{"compound": "ZrPd2Zn", "space_group": "P63/mmc, no. 194", "method": "PET-OMAD-S (machine-learned potential)", "V/N [Å3/atom]": 16.6}